Calculated properties

Formula, Space group, experiment, Method, Result
triclinic C16H15IN2, P-1, -, r2SCAN+rVV10 shifted to the HSE06 gap, refractive index at 589 nm (at 47° from b) 1.68; refractive index at 589 nm (at 39° from c) 2.07; refractive index at 589 nm (at 43° from b) 3.22
monoclinic B2 Bi1 Li1 O5, C2/c, -, r2SCAN shifted to the HSE06 gap+SOC, refractive index at 589 nm (along b) 1.85; refractive index at 589 nm (along c) 1.88; refractive index at 589 nm (perpendicular to the bc plane) 1.99
rhombohedral Ag1 Br6 Li2 Sc1, R3, -, r2SCAN+rVV10 shifted to the HSE06 gap, refractive index at 589 nm (across c) 2.04; refractive index at 589 nm (along c) 2.05
monoclinic Ba1 F5 Fe1, C2/c, -, r2SCAN+U shifted to the HSE06 gap, refractive index at 589 nm (at 6° from c) 1.55; refractive index at 589 nm (nearly perpendicular to the bc plane) 1.56; refractive index at 589 nm (along b) 1.57
tetragonal Bi1 O1 S1, I4/mmm, -, r2SCAN+rVV10 shifted to the HSE06 gap, refractive index at 589 nm (across c) 3.62; refractive index at 589 nm (along c) 3.08
SbBrO2F6, P2/c, -, r2SCAN+rVV10 shifted to the HSE06 gap, refractive index at 589 nm (along b) 1.59; refractive index at 589 nm (at 10° from a) 1.62; refractive index at 589 nm (nearly perpendicular to the ab plane) 1.89
triclinic Ba3 Ga3 N5, P-1, -, r2SCAN shifted to the HSE06 gap, refractive index at 589 nm (at 37° from b) 2.52; refractive index at 589 nm (at 46° from a) 2.58; refractive index at 589 nm (at 33° from c) 2.65
C17H20N2, P21, -, r2SCAN+rVV10 shifted to the HSE06 gap, refractive index at 589 nm (at 42° from a) 1.69; refractive index at 589 nm (along b) 1.88; refractive index at 589 nm (at 43° from c) 2.14
monoclinic Mn1 S2, P2_1/c, "Mn1 S2 (hauerite, Pa-3): refractive index = 2.69 (at 671 nm)", r2SCAN shifted to the HSE06 gap, refractive index at 589 nm (along b) 4.55; refractive index at 589 nm (at 51° from c) 4.85; refractive index at 589 nm (at 30° from a) 5.69
monoclinic Ge1 Rb1 S3 Tl1, C2/m, -, r2SCAN+rVV10 shifted to the HSE06 gap, refractive index at 589 nm (along b) 2.34; refractive index at 589 nm (at 23° from a) 2.39; refractive index at 589 nm (at 57° from c) 2.55
tetragonal Cu1 O20 Ru4 Sr10, I4/m, -, r2SCAN shifted to the HSE06 gap, refractive index at 589 nm (across c) 2.35; refractive index at 589 nm (along c) 2.43
Na3GaRh2O6, C2/m, -, r2SCAN shifted to the HSE06 gap, refractive index at 589 nm (perpendicular to the ab plane) 1.99; refractive index at 589 nm (along a) 2.25; refractive index at 589 nm (along b) 2.25
triclinic C15H13NO5S, P-1, -, r2SCAN+rVV10 shifted to the HSE06 gap, refractive index at 589 nm (at 44° from b) 1.68; refractive index at 589 nm (at 48° from b) 2.05; refractive index at 589 nm (at 36° from a) 2.23
monoclinic I5 Rb3 Tl2, C2/m, -, r2SCAN+rVV10 shifted to the HSE06 gap, refractive index at 589 nm (nearly perpendicular to the ab plane) 2.00; refractive index at 589 nm (at 4° from a) 2.03; refractive index at 589 nm (along b) 2.04
orthorhombic Cu1 La1 Se3 Sr1, Pnma, -, r2SCAN+rVV10 shifted to the HSE06 gap, refractive index at 589 nm (along a) 2.91; refractive index at 589 nm (along b) 2.98; refractive index at 589 nm (along c) 2.88
rhombohedral Al2 Mg1 O6 Sn1, R3, -, r2SCAN shifted to the HSE06 gap, refractive index at 589 nm (across c) 1.83; refractive index at 589 nm (along c) 1.79
monoclinic C16H14ClNO, P2_1, -, r2SCAN+rVV10 shifted to the HSE06 gap, refractive index at 589 nm (at 4° from c) 1.73; refractive index at 589 nm (along b) 1.84; refractive index at 589 nm (nearly perpendicular to the bc plane) 1.84
monoclinic As2 Ba1 O7 Zn1, P2_1/c, -, r2SCAN shifted to the HSE06 gap, refractive index at 589 nm (nearly perpendicular to the ab plane) 1.75; refractive index at 589 nm (along b) 1.76; refractive index at 589 nm (at 8° from a) 1.77
trigonal Br1 Cl3 H2 Y2, P3m1, -, r2SCAN+rVV10 shifted to the HSE06 gap, refractive index at 589 nm (across c) 2.07; refractive index at 589 nm (along c) 1.95
monoclinic Hg1 Mg1 Se2, P2_1/m, -, r2SCAN+rVV10 shifted to the HSE06 gap, refractive index at 589 nm (along b) 2.50; refractive index at 589 nm (at 20° from a) 3.18; refractive index at 589 nm (at 18° from c) 3.85
triclinic Ca2Zn(PO4)2·2H2O, P-1, -, r2SCAN shifted to the HSE06 gap, refractive index at 589 nm (at 26° from a) 1.66; refractive index at 589 nm (at 23° from c) 1.67; refractive index at 589 nm (at 36° from b) 1.69
orthorhombic Ag1 Mg1 S4 U1, Imma, -, r2SCAN shifted to the HSE06 gap, refractive index at 589 nm (along a) 2.78; refractive index at 589 nm (along b) 3.00; refractive index at 589 nm (along c) 2.87
triclinic Ag1 Br8 H2 Pu1, P-1, -, r2SCAN+rVV10 shifted to the HSE06 gap, refractive index at 589 nm (at 3° from b) 1.66; refractive index at 589 nm (at 36° from a) 1.97; refractive index at 589 nm (at 35° from c) 2.32
rhombohedral Al1 Sb5 Sn4, R3m, -, r2SCAN+rVV10 shifted to the HSE06 gap, refractive index at 589 nm (across c) 4.05; refractive index at 589 nm (along c) 3.82
triclinic F2 Li1 Mn1 O8 P2 V1, P1, -, r2SCAN+U shifted to the HSE06 gap, refractive index at 589 nm (at 54° from c) 1.73; refractive index at 589 nm (at 29° from b) 1.85; refractive index at 589 nm (at 36° from c) 2.02
Ca3SbN, P63/mmc, -, r2SCAN shifted to the HSE06 gap, refractive index at 589 nm (across c) 3.36; refractive index at 589 nm (along c) 3.26
In2HfI4Br2, C2/m, -, r2SCAN+rVV10 shifted to the HSE06 gap, refractive index at 589 nm (at 62° from c) 2.50; refractive index at 589 nm (along b) 2.54; refractive index at 589 nm (at 24° from a) 2.65
monoclinic AgO, -, -, r2SCAN shifted to the HSE06 gap, refractive index at 589 nm (at 28° from c) 3.59; refractive index at 589 nm (along b) 3.71; refractive index at 589 nm (at 45° from a) 3.83
12R-Ba4CeMn3O12, -, -, r2SCAN+U shifted to the HSE06 gap, refractive index at 589 nm (across c) 2.25; refractive index at 589 nm (along c) 2.35
Rb2YBiS4, P2/m, -, r2SCAN shifted to the HSE06 gap+SOC, refractive index at 589 nm (nearly perpendicular to the ab plane) 2.53; refractive index at 589 nm (along b) 2.85; refractive index at 589 nm (at 5° from a) 2.85
monoclinic Cl1 F2 In1 Pb1, P2_1/m, -, r2SCAN+rVV10 shifted to the HSE06 gap, refractive index at 589 nm (at 33° from c) 2.10; refractive index at 589 nm (at 48° from a) 2.14; refractive index at 589 nm (along b) 2.16
trigonal F6 Pt1 Sr1, P-31c, -, r2SCAN shifted to the HSE06 gap, refractive index at 589 nm (across c) 1.58; refractive index at 589 nm (along c) 1.60